Computed values

Calculations on monoclinic In2Ga2P2SbAs [P2, #3] with N12 yield an atomic volume of 25 Å³ per atom. With PET-OMAD-S+D3(BJ) (machine-learned potential), we obtain for wurtzite MgTe [P63mc] (+1.5% biaxial strain in the (0001) plane) a lowest zone-centre optic mode frequency (negative when imaginary) of 31.03 cm⁻¹, an orientation-averaged phonon thermal conductivity at 300 K of 6.801 W/(m K), an in-plane (⊥ c) lattice thermal conductivity at 300 K of 6.720 W/(m K), a c-axis lattice thermal conductivity at 300 K of 6.965 W/(m K) and an isotropic average of the lattice thermal conductivity tensor at 300 K in the absence of isotopic disorder of 7.005 W/(m K). With HSE06, we obtain for hexagonal Sc6RhP2 [P-62m, #189] a lowest zone-centre optic mode frequency (negative when imaginary) of 78.34 cm⁻¹. With PBEsol, we obtain for triclinic Al3In2P4Sb [P1, #1] a static k value of 13. Calculations on tetragonal TaNb2Mo5 [I4/mmm, #139] with r2SCAN yield a density ρ of 10.70 g cm⁻³, an average nearest-neighbour interatomic distance of 2.773 Å, a lattice parameter a of 6.406 Å, a c-axis length of 6.403 Å and an average of the 8 shortest interatomic distances from the Nb site of 2.773 Å. With r2SCAN, we obtain for HfCoNiSi3 [R3m] (-0.5% biaxial strain in the (0001) plane) an ε⊥ (normal to the (0001) plane) of 0.435 %. Calculations on tetragonal Co4Al3Ge [P4/mmm, #123] (-1% (001) biaxial strain) with PBEsol+SOC yield a magnetic moment of 0.1 μ_B/atom. Calculations on rhombohedral In2Al3As4Sb [R3m, #160] with LDA yield an atomic volume of 26 Å³ per atom. With r2SCAN, we obtain for tetragonal Zr2Nb2Zn [I4/mmm, #139] a ρph(300 K) in the ab plane of 37.53 μΩ-cm, a c-axis electron-phonon resistivity at 300 K of 102.1 μΩ-cm, a λ of 0.996 and a 300 K electron mean free path of 2.161 nm. Calculations on Zr8AgAuIn2 [C2/m] (+3% biaxial strain in the (001) plane, other dimensions held) with r2SCAN yield an average DOS within approximately ±0.4 eV of the Fermi level of 0.949 states/eV per atom and an average in-plane stress (tensile positive) of 5.178 GPa. With PBEsol+D3, we obtain for monoclinic CaClI [C2/m, #12] (under uniaxial strain of +1.5% in the [001] direction) (remark: without LO-TO splitting) a highest Γ-point phonon frequency of 246 cm⁻¹. With r2SCAN, we obtain for tetragonal CdAg [I41/amd, #141] (cell parameters taken from AuAg) an average nearest-neighbour interatomic distance of 2.905 Å and an average of the 12 shortest interatomic distances from the Cd site of 2.908 Å.